| Compound | System | Functional | Remark | Result |
|---|---|---|---|---|
| Pb-doped tetragonal (P42/nmc) ZrO2 with Pb on 9.38% of cation sites and compensating vacancies on 4.69% of O sites | fully relaxed, single Zr29Pb3O61 SQS | r2SCAN | not checked against measurements; the tetragonal cell is distorted, and is tetragonal only on average | calculated energy band gap (counting any defect levels) 3.53 eV |
| wurtzite-structure Al0.67Sc0.33N with 12.5% anion-site occupancy by oxygen and 4.17% charge-compensating metal-site vacancies | no applied stress, one quasirandom Al30Sc16N42O6 supercell, lowest-energy route found for polarity inversion of 48 f.u., path unconstrained | HSE06 on r2SCAN+rVV10 geometries | - | calculated energy band gap (at the transition state) 4.13 eV |
| polar orthorhombic (Pca21) Hf0.5Zr0.5O2 with La on 6.25% of the cation sites and compensating vacancies on 1.56% of the O sites | clamped to the polar phase's (001) plane at 0% biaxial strain, in its own lowest orientation, one quasi-random Hf15Zr15La2O63 cell | HSE06 on r2SCAN+rVV10 geometries | not checked against measurements | calculated energy band gap (counting any defect levels) 5.00 eV |
| Mg-doped polar orthorhombic HfO2 (Pca2₁) with Mg on 3.12% of cation sites and charge-compensating vacancies on 1.56% of O sites | (001) thin film, +1% epitaxial strain, one Hf31MgO63 SQS supercell, lowest unconstrained path found for ferroelectric switching of 32 f.u. | HSE06 on r2SCAN+rVV10 geometries | - | calculated energy band gap (at the transition state) 5.73 eV |
| silicon-doped ZrO2, monoclinic P21/c polymorph, 6.25% cation-site doping | on a (001) polar-phase template at +2% epitaxial strain, in its own energetically favored orientation, one Zr30Si2O64 quasirandom configuration | r2SCAN+rVV10 | not checked against measurements | calculated energy band gap (counting any defect levels) 4.31 eV |
| polar orthorhombic (Pca21) Hf0.5Zr0.5O2 with Pb on 6.25% of the cation sites and compensating vacancies on 3.12% of the O sites | stress-free, one quasi-random Hf15Zr15Pb2O62 cell, uniform polarization reversal with oxygen crossing the cation planes, through Pbcm | HSE06 on r2SCAN+rVV10 geometries | - | calculated energy band gap (at the transition state) 4.09 eV |
| tetragonal (P42/nmc) Hf0.5Zr0.5O2 with Bi on 12.5% of the cation sites and compensating vacancies on 3.12% of the O sites | stress-free, one quasi-random Hf14Zr14Bi4O62 cell | r2SCAN | not checked against measurements; the tetragonal cell is distorted, and is tetragonal only on average | calculated energy band gap (counting any defect levels) 3.69 eV |
| 3R-stacked bilayer MoSe2 (AbA BcB) | biaxial strain of -4%, stacking sequence read from the bottom up, capital letters denote anions | HSE06 on r2SCAN+rVV10 geometries | not checked against measurements | calculated energy band gap 1.72 eV |
| noncentrosymmetric orthorhombic Pca2₁ polymorph of ZrO2 | at the equilibrium lattice parameters | G0W0@r2SCAN on r2SCAN+rVV10 geometries | - | calculated energy band gap 5.76 eV |
| layered hexagonal (held flat) AlN with Zn on 16.7% of the cation sites and Hf on 16.7% of the cation sites | stress-free, one quasi-random Al32Zn8Hf8N48 cell | HSE06 on r2SCAN+rVV10 geometries | this method missed its lab check | calculated energy band gap (counting any defect levels) 1.95 eV |
| vacancy-compensated Pbcn-HfO2 containing 6.25 at.% Y and 3.12 at.% Ce on a cation basis with 1.56% of its O sites empty | fully relaxed, single Hf29Y2CeO63 SQS | r2SCAN | not checked against measurements | calculated energy band gap (counting any defect levels) 2.39 eV |
| antipolar orthorhombic (Pbca) HfO2 with Zr on 50% of the cation sites, with the dopants filling adjacent cation planes in turn, normal to the polar phase's a axis | stress-free, Hf16Zr16O64 cell | HSE06 on r2SCAN+rVV10 geometries | - | calculated energy band gap (counting any defect levels) 5.63 eV |